DFT results

Crystal & Space group & Case & Functional & Remark & Result \\
\hline
FeNi4Cu2 & C2/m & - & PBEsol+DMFT & - & highest long-lived on-site d-electron moment in the paramagnetic (PM) phase 2.399 Bohr magnetons; highest instantaneous on-site magnetic moment of the d electrons 2.662 Bohr magnetons \\
NaCuMnSe$_2$ & Cm, no. 8 & +1.6% isotropic strain within the (001) plane & HSE06 hybrid DFT & - & highest spin magnetic moment among all atomic sites 4.401 Bohr magnetons \\
ZnCrO$_2$ & Cmmm, no. 65 & - & DFT (PBEsol) & - & E$_f$ -1.22 eV per atom \\
Zr2MoSi2 & P4/mbm & +3.6% shear strain between [110] and [001] & PET-OMAD-S (machine-learned potential) & - & strain energy per atom 7.794 meV per atom; τ 4.200 GPa \\
SbNO & I2$_1$2$_1$2$_1$, no. 24 & - & DFT (PBEsol) & - & Θ$_D$ (elastic) 188.6 K \\
VNi$_5$ & Cmmm, no. 65 & - & WC & - & average DOS within approximately ±0.2 eV of the Fermi level 1.108 states/eV per atom \\
Ba$_4$MnCuSi$_6$ & Fmm2, no. 42 & - & DFT-LDA & not the ground state & calculated electronic band gap 0.00 eV \\
MgCu$_2$SiSSe$_3$ & Cm, no. 8 & - & PET-MAD-S 1.6 (machine-learned potential) & - & lowest optical phonon frequency at Γ (imaginary shown as negative) 61.53 1/cm \\
LiNbIrTl & F$\bar{4}$3m, no. 216 & - & WC & - & stiffness matrix element C44 79.26 GPa; Poisson's ratio from the Hill-averaged bulk and shear moduli 0.345; longitudinal acoustic velocity (polycrystalline average) 4.319 km/s; transverse wave speed c$_T$ in a polycrystalline solid 2.102 km/s; Θ$_D$ (elastic) 278.4 K \\
Yb4As2O & I4/mmm & - & PBE0 & - & strong-absorption edge at α = 10 × 10⁴ cm⁻¹ 3.227 eV; reflectivity R(λ = 589 nm) 21.93 %; 589 nm refractive index 2.761; optical extinction coefficient at a wavelength of 589 nm 0.000; 193 nm refractive index 2.028; optical extinction coefficient at a wavelength of 193 nm 1.932 \\
Pt2MoTeSe5 & Cm & - & r2SCAN meta-GGA & doubtful: it relaxed to a cell whose proportions differ from the given one's by over 8% & bulk modulus 27 GPa \\
Ca$_5$Ga$_4$Sn & P4/mmm, no. 123 & - & r2SCAN+SOC & - & calculated electronic band gap 0.00 eV \\